DFT results

monoclinic Bi1 O4 Sc1 (C2/c, no. 15)
functional: PET-OMat-S (machine-learned potential)
compression modulus: 108 GPa

tetragonal selenious anhydride (P42/mbc, no. 135), +0.75% shear strain between [110] and [001]
functional: HSE06+D3(BJ)
remark: without LO-TO splitting
highest phonon wavenumber at q = 0 (without LO–TO splitting): 972 cm^-1